Computed values

Lead incorporated on the aluminum sublattice in lithium zinc aluminum oxide (LiZn2AlO4) in I-42m (1-in-5 replacement) was studied in rev-vdW-DF2 (remark: doubtful: it includes the strain energy of another functional's geometry), where its substitution energy E_sub equals 6.6 eV.
Palladium incorporated on the silver sublattice in Sc-Ag-Zn compound ScAgZn2 in F-43m (1-in-8 replacement) was studied in DFT (PBEsol), where its substitution energy E_sub equals -0.9 eV.
Lead incorporated on the silver sublattice in Hf-Zr-Ag compound HfZrAg in P4/nmm (1-in-8 replacement) was studied in HSE06 hybrid DFT (remark: doubtful: it includes the strain energy of another functional's geometry), where its substitution energy E_sub equals -0.3 eV.
Within DFT-LDA, lead incorporated on the indium sublattice in InGaSSe in P2/m (1-in-8 replacement) (remark: doubtful: it includes the strain energy of another functional's geometry) is found to have a substitution energy E_sub of 0.9 eV.
Within r2SCAN meta-GGA, beryllium incorporated on the cadmium sublattice in cadmium cyanamide in R-3m (1-in-13 replacement) is found to have a substitution energy E_sub of -1.0 eV.
Within r2SCAN meta-GGA, antimony incorporated on the niobium sublattice in palmierite-type Ba3Nb2O8 (1-in-4 replacement) is found to have a substitution energy E_sub of 5.4 eV.
Aluminum incorporated on the gallium sublattice (site 2 of 2) in InGa3As2Sb2 in C2 (1-in-12 replacement) was studied in MACE-MPA-0 (machine-learned potential), where its substitution energy E_sub equals -0.1 eV.
In substituting for Al in SrNi3Al2 in P6/mmm (1 in 12) was studied in OFR2 (remark: doubtful: it includes the strain energy of another functional's geometry), where its substitution energy E_sub equals 0.8 eV.
Within revTPSS, tin incorporated on the thallium sublattice in gold thallium sulfide (AuTlS2) in P4/mbm (1-in-8 replacement) (remark: doubtful: it includes the strain energy of another functional's geometry) is found to have a substitution energy E_sub of 0.5 eV.
Iodine incorporated on the sulfur sublattice in HfTaSSe3 in P3m1 (1-in-4 replacement) was studied in rVV10, where its substitution energy E_sub equals 0.0 eV.
Within TM, tantalum incorporated on the tungsten sublattice (site 2 of 2) in titanium tungsten niobium oxide (TiW2NbO8) in Pmm2 (1-in-4 replacement) (remark: doubtful: it includes the strain energy of another functional's geometry) is found to have a substitution energy E_sub of -3.1 eV.
Within DFT-LDA, niobium incorporated on the tantalum sublattice in TaPtS2Se2 in P3m1 (1-in-4 replacement) (remark: doubtful: it includes the strain energy of another functional's geometry) is found to have a substitution energy E_sub of -0.1 eV.
Silicon incorporated on the aluminum sublattice (next to 1 As, 1 Ga and 2 P) in Ga5Al3P5As3 in P1 (1-in-6 replacement) was studied in SevenNet-0+D3(BJ) (machine-learned potential), where its substitution energy E_sub equals 0.4 eV.
Within r2SCAN meta-GGA, Pb substituting for Sn in SnSi4 in Imm2 (1 in 10) is found to have a substitution energy E_sub of 0.6 eV.
Bismuth incorporated on the tellurium sublattice in YAsTe in Pnma (1-in-8 replacement) was studied in DFT (PBEsol) (remark: doubtful), where its substitution energy E_sub equals 1.7 eV.
Within r2SCAN meta-GGA, Re substituting for Mg in MgO in Fm-3m (1 in 27) is found to have a substitution energy E_sub of 8.0 eV.